First-principles data

Compound, Symmetry, System, Method, "Relaxation volume ΔV_rel of the +1 charge state, Fermi energy at the valence band edge [Å³]", "Relaxation volume ΔV_rel of the +1 charge state, Fermi energy at the conduction band edge [Å³]", "Lowest (most negative or least positive) strain derivative of the formation energy among defect orientations, (001) biaxial tension, charge state +1, Fermi level at the valence band maximum [meV/%]", "Largest (most positive) strain derivative of the formation energy among defect orientations, (001) biaxial tension, charge state +1, Fermi level at the valence band maximum [meV/%]", "Strain derivative of the defect formation energy for uniaxial stress along [110] (tensile strain positive), charge state +1, E_F at the VBM, minimum over defect orientations [meV/%]", "Strain coefficient of the formation energy (tension positive) for uniaxial loading along [110] with free lateral relaxation, most positive over orientations, charge +1, Fermi level at E_V [meV/%]"
zinc-blende GaAs, F-43m, "vacancy of As next to a vacancy of Ga, in its lowest form at each charge", r2SCAN meta-GGA, 2.7, 20.4, -47, 3, -45, 11